Simulation summary

- FKO4SiTi in Pna21: HSE06 calculated E_g 4.8 eV
- C2F6 (hexafluoroethane) in R-3: the Bethe-Salpeter equation for an X-ray absorption spectrum (on r2SCAN's bands) C K-edge XANES first-peak cross section (BSE) 17.6 Mb
- BeSiN2 (beryllium silicon nitride) in R3m: HSE06 calculated E_g 3.2 eV
- MoNb2Se in P4/nmm: r²SCAN rigidity modulus 43 GPa, elastic modulus 108 GPa